First-principles data

crystal  space group  system  functional  remark  formation energy [eV atom⁻¹]
Ni4SiPd3  Pm  -  GGA-PBEsol  -  -0.19
monoclinic NbW2PdSi5  Cm  -  rev-vdW-DF2  -  -0.17
Ba2YCu5S6  C2/m  -  MACE-MPA-0 (machine-learned potential)  -  -1.11
trigonal FeHg2F6  P-3m1  -  PBE+U  -  -1.96
rhombohedral Ba2Zr2Ti3O12  R-3  -  GGA-PBEsol  -  -3.23
orthorhombic PdMoS4  Imma  -  GGA-PBE  doubtful: it includes the strain energy of another functional's geometry  -0.28
orthorhombic Re2MoO9  Cmmm  -  RPBE  doubtful: it includes the strain energy of another functional's geometry  -1.59
orthorhombic Er2HoMn11C4  Cmmm  -  GGA-PBE  -  -0.07
rhombohedral Co3Cu4  R-3m  -  GGA-PBEsol  -  0.13
orthorhombic LuYIn2O6  Imm2  -  MACE-MPA-0 (machine-learned potential)  -  -2.62
ZrCoGe  Pnma  -  GGA-PBE  -  -0.71
orthorhombic AlBN2  Amm2  -  MACE-MPA-0 (machine-learned potential)  doubtful: it includes the strain energy of another functional's geometry  -0.82
trigonal ReHfTe4  P3m1  -  LDA  doubtful: it includes the strain energy of another functional's geometry  -0.21
HfZrN2  P-3m1  P-3m1 order with 12% unlike pairs  GGA-PBE  -  -1.72
hexagonal SrBe3O4  P-62c  -  revPBE  -  -2.61
orthorhombic BaSrTa2O6  Amm2  -  SevenNet-0 (machine-learned potential)  -  -2.71